{"formula": "(OH + H)/Si(100)-(2×1) with one pair on every dimer and all pairs oriented alike along the row", "case": "band of the bend of OH bonded to Si (mixed with the rock of CH3 bonded to N; one mode per cell) at the reacting site after the step O-H* + Hf(NEtMe)4 → O-Hf(NEtMe)3* + HNEtMe, 1.2 nm² supercell", "xc": "rev-vdW-DF2", "remark": "the product may have lower forms", "harmonic frequency [cm⁻¹]": 1059}